{"formula": "near-interface V_Ga-H defect in an Al2O3/As-terminated In0.5Ga0.5As(001) stack", "case": "5.4 Å below the upper Al2O3/As-terminated In0.5Ga0.5As(001) interface (interface 1), in the In0.5Ga0.5As", "xc": "r²SCAN", "remark": "one site in one model; a metastable level in HSE06; the same calculation in HSE06 missed its lab check", "transition level above valence band of In0.5Ga0.5As (-1/-2) [eV]": 0.08}